Within DFT (PBEsol), ordered ZnS0.25Se0.25Te0.5 in C2/m is found to have an average DOS within approximately ±0.2 eV of the Fermi level of 0.274 states/eV per atom.
W4CuAgGa2 in Pm (+3% biaxial strain in the (001) plane, other dimensions held) was studied in hybrid DFT (HSE06), where its average DOS within approximately ±0.2 eV of the Fermi level equals 0.308 states/eV per atom, its strain energy Es equals 30.57 meV per atom and its average in-plane normal stress (+ tensile, − compressive) equals 10.71 GPa.
Within WC, Ag5Au2 in C2/m (-1% biaxial strain in the (100) plane) is found to have an average DOS within approximately ±0.2 eV of the Fermi level of 0.267 states/eV per atom.
Within DFT (PBEsol), RhPt6Ag3 in P3m1 is found to have an average DOS within approximately ±0.2 eV of the Fermi level of 1.105 states/eV per atom, a near-EF spin polarization of 1.21 % and a highest spin magnetic moment among all atomic sites of 0.202 μ_B.
PtCo2Ge2 in P4/mbm was studied in DFT (PBEsol), where its average DOS within approximately ±0.2 eV of the Fermi level equals 0.646 states/eV per atom.
Within SCAN, Au2CdGeSe4 in Amm2 is found to have an average DOS within approximately ±0.2 eV of the Fermi level of 0.391 states/eV per atom.
Ta2Cu3 in I4/mmm was studied in hybrid DFT (HSE06), where its average DOS within approximately ±0.2 eV of the Fermi level equals 0.629 states/eV per atom.
Mg2AgAl in P63/mmc was studied in HSE12, where its average DOS within approximately ±0.2 eV of the Fermi level equals 0.201 states/eV per atom.